DFT results

RbBe₂Al₇V₂O₁₈ (R3̄m, rhombohedral)
functional: DFT (r2SCAN)
shear modulus: 40 GPa
Young's modulus: 100 GPa

intermetallic Sr₂RhSn (Amm2, orthorhombic)
functional: DFT (r2SCAN)
shear modulus: 14 GPa
Young's modulus: 36 GPa